DFT results

crystal	symmetry	theory	result
MnRhIr2 intermetallic	P4/mmm	r²SCAN	maximum local spin magnetic moment μ_spin within a sphere 3.51 Bohr magnetons
Co7Pt intermetallic	Fm-3m	r²SCAN	bulk modulus B 209 GPa